DD-PBE0 on HSE06 geometries predicts that the point defect S_{Si} in zinc-blende Si0.5Ge0.5 (an ordered alloy, charge +1, spin 1/2, about Td symmetry, nucleus: Si with 4 Ge at 2.39 to 2.41 Å, 2.39 Å from the atom with the most spin, mean of 12 alike) has an integrated spin magnetization in the atom's Voronoi volume of 0.010 electrons. DD-PBE0 on HSE06 geometries predicts that the point defect Ta_{i} in alpha-Al2O3 in R-3c (charge +2, spin 1/2, about Ci symmetry, nucleus: Al with 6 O at 1.82 to 2.02 Å, 3.71 Å from the atom with the most spin, mean of 4 alike) (remark: this charge is never the stable one) has an e²qQ/h of ²⁷Al of -3.30 MHz and an integrated spin magnetization in the atom's Voronoi volume of 0.002 electrons. optB88-vdW//rev-vdW-DF2 predicts that the reaction Al(N(CH3)2)(MeCp)* → Al(MeCp)* + N(CH3)2* on Al-terminated D023-ZrAl3(110) (remark: this method puts whole depositions too far uphill) has a ΔEr (each adsorbed species calculated separately) of -0.08 eV. r2SCAN+rVV10 predicts that the band of the O-H stretch of OH bonded to Hf and Zr (one mode per cell) at the reacting site after the step Zr-O-H* + HfCl4 → Zr-O-HfCl3* + HCl (earlier: ZrCl4 binds at O-H and loses Cl as HCl, then H2O replaces the grafted group's Cl with OH, releasing HCl (three times)) on Q³ α-cristobalite SiO2(101) surface (4.9 SiOH nm⁻²) (1.6 nm² cell) (remark: the product may have lower forms) has an average interatomic distance in the bonds that stretch of 0.963 Å and a Cartesian harmonic force constant k coupling the two atoms along their bond of 49.4 eV/Å².